Crystal & Symmetry & Functional & Remark & top zone-centre optical mode [cm-1] \\
\hline
ZrTi2NbN4 & R3m & MACE-MPA-0 (machine-learned potential) & without LO-TO splitting & 539 \\
In$_2$TeSe & R3m & PET-MAD-S 1.6+D3(BJ) (machine-learned potential) & without LO-TO splitting & 218 \\